DFT results

tetragonal Fe3Pt2Ni5 [P4/mmm, No. 123], (110)-oriented surface, 3.7 Å film | r²SCAN | spin polarization near EF -67.74 % | highest spin magnetic moment among all atomic sites 3.396 μB
Ta5Ga3, thin (100)-oriented layer, about 10 Å thick, with In for the outermost Ga | MGGAC | WF 4.4 eV
rhombohedral Sc3Pd4Ag [R-3m, No. 166], neutral Sc vacancy defect (14-fold site), 32-atom cell, from the pure elements | HSE06 (remark: doubtful: it includes the strain energy of another functional's geometry) | ΔEf 2.7 eV
hexagonal Sr2Zn6Ga3 [P-62m, No. 189] | GGA-PBEsol (remark: without LO-TO splitting) | maximum zone-center phonon frequency (no LO-TO splitting) 212 cm-1
tetragonal Rh3NiAl4 [P4/mmm, No. 123], neutral antisite Rh on the Al sublattice (8-fold site), 32-atom cell | r²SCAN | average outward breathing displacement of the defect's nearest neighbours 0.050 angstrom | displacement d_max of the most displaced host atom 0.056 angstrom
orthorhombic TiGe [Cmcm, No. 63] | r²SCAN | heat of formation -0.6 eV atom⁻¹
monoclinic In2Ga2BAs5 [Cm, No. 8], (010)-oriented surface, 4.0 Å film | r2SCAN+SOC (remark: doubtful: it includes the strain energy of another functional's geometry) | surface energy 0.4 J/m2
monoclinic Fe2Ir [C2/m, No. 12], (110)-oriented surface, 10.5 Å film | GGA-PBEsol | magnetic moment per atom 1.7 μ_B/atom